Calculated properties

DFT-r2SCAN run on Ca5As4P4 (C2/m), substitutional sulfur on the arsenic site, substituted fraction x = 1/8 finished: a-axis lattice constant = 7.007 Å, b-axis length = 12.29 Å, unit cell dimension c = 7.564 Å, average distance from the dopant atom to the nearest neighboring atom = 2.751 Å, change in average atomic volume = -0.294 %
DFT-r2SCAN run on Al2GeS (I-42d), substitutional arsenic on the germanium site, substituted fraction x = 1/8 finished: a-axis lattice constant = 5.551 Å, unit cell dimension c = 11.26 Å, average distance from the dopant site to its 4 nearest neighbors = 2.465 Å, change in average atomic volume = -0.642 %